PtPdTe2Se2 in P2/m, 1 + 1 superlattice / PBEsol / electronic density of states near the Fermi level (within about 0.4 eV) 0.405 states/eV per atom
trigonal Pd2Ni2SeSTe2 in No. 156, 1/1 superlattice / PBE / electronic density of states near the Fermi level (within about 0.4 eV) 0.611 states/eV per atom
rhombohedral Hf3CN in No. 148 / MS2 / electronic density of states near the Fermi level (within about 0.4 eV) 0.536 states/eV per atom
Ti4CN3 in Cmmm / LDA / electronic density of states near the Fermi level (within about 0.4 eV) 0.358 states/eV per atom
hexagonal tungsten nitride (WN) in No. 194 / PBE / electronic density of states near the Fermi level (within about 0.4 eV) 0.425 states/eV per atom
hexagonal WRe3 intermetallic in No. 187 / WC / electronic density of states near the Fermi level (within about 0.4 eV) 0.965 states/eV per atom
monoclinic PtPdTe2SeS in No. 6, 2/2 superlattice / optB88-vdW / electronic density of states near the Fermi level (within about 0.4 eV) 0.400 states/eV per atom
monoclinic lithium magnesium bismuth arsenide (Li2Mg2BiAs) in No. 11, 2/2 superlattice / r²SCAN+rVV10 / electronic density of states near the Fermi level (within about 0.4 eV) 0.107 states/eV per atom